Computed values

Formula & Space group & Case & Functional & Result \\
\hline
TaSi2C3 & Cm & neutral silicon monovacancy (V_Si) (site 4 of 4), supercell of 36 atoms & r2SCAN & average outward relaxation of the first-neighbor shell around the defect 0.332 Å; maximum atomic displacement in the host lattice 0.367 Å \\
(100) molybdenum diarsenide surface & Cmc21 & 9.7 Å thick film & r2SCAN & mean nearest-neighbour distance 2.458 Å; slab thickness between the outermost nuclei 8.505 Å; shortest interatomic distance 2.380 Å \\
LaNi2Zn5 & Immm & - & HSE06 & computed energy gap 0.00 eV \\
YPd5Sn & P4/mmm & - & LDA & mean density of states in a window of roughly ±0.4 eV centred on EF 0.229 states/eV per atom \\